First-principles data

crystal & space group & system & theory & result \\
\hline
TlSe-type InGaTe2 & I4/mcm & Zn substituting for In, 12.5% Zn & SOGGA & calculated gap between filled and empty levels 0.000 eV \\
monoclinic CsNbO8P2 & #12 & substitutional nitrogen impurity at the oxygen site (site 1 of 3), site fraction 1/24 & HSE06 & calculated gap between filled and empty levels 2.084 eV; net spin moment of the cell 1 μB; largest spin moment on one atom 0.518 μB \\
monoclinic Cd3PbSe2Te2 & #8 & substitutional arsenic impurity at the tellurium site (next to 4 Cd), site fraction 1/8 & DD-PBE0 & calculated gap between filled and empty levels 0.000 eV \\
NaZr2TiF11 & C2/m & O substituting for F (site 1 of 5), 1 in 22 & HISS & calculated gap between filled and empty levels 2.072 eV; net spin moment of the cell 3 μB; largest spin moment on one atom 1.549 μB \\
W2Mo2S3Te5 & P3m1 & - & r2SCAN0 & calculated gap between filled and empty levels 0.188 eV \\
CdHg6Te7 & R3m & neutral Hg interstitial, 42-atom cell & HSE06 & calculated gap between filled and empty levels 0.052 eV; largest spin moment on one atom 0.000 μB \\
TiSnSe4 & P-3m1 & - & r2SCAN+D3(BJ)+SOC & calculated gap between filled and empty levels 0.027 eV \\
Sn3Ge5Si4 & Cm & C substituting for Ge (site 5 of 5), 1 in 15 & r²SCAN & calculated gap between filled and empty levels 0.043 eV \\
monoclinic ordered In0.5Ga0.5P0.5Sb0.5 & #8 & neutral vacancy on the indium sublattice (next to 1 P and 3 Sb), 36 atoms/cell & HSE06 & calculated gap between filled and empty levels 0.000 eV \\
monoclinic Ba2O4Ti & - & substitutional iron impurity at the titanium site, site fraction 1/4 & PBEsol+U & calculated gap between filled and empty levels 1.000 eV \\
monoclinic Cu2Li2O6Te & #12 & neutral interstitial xenon, 33 atoms/cell & optPBE-vdW & calculated gap between filled and empty levels 0.449 eV \\
monoclinic HfS3 & #11 & substitutional iodine impurity at the sulfur site (site 3 of 3), site fraction 1/24 & rev-vdW-DF2 & calculated gap between filled and empty levels 0.000 eV \\
HfZrTi2Se8 & - & As substituting for Se (next to 2 Ti and 1 Zr) in a sheet, 1 in 32 & PBEsol & calculated gap between filled and empty levels 0.000 eV \\
trigonal ordered Sc0.375In0.375Al0.25N & #156 & neutral aluminum interstitial, 32 atoms/cell & PBEsol & calculated gap between filled and empty levels 0.000 eV \\
monoclinic ordered Sn0.2Ge0.6Si0.2 & #8 & substitutional aluminum impurity at the germanium site (site 4 of 6), site fraction 1/18 & PBEsol & calculated gap between filled and empty levels 0.000 eV \\
triclinic CGe6Si5Sn2 & #1 & neutral antisite carbon on the germanium sublattice (site 5 of 6), 28 atoms/cell & HSE06 & calculated gap between filled and empty levels 0.000 eV \\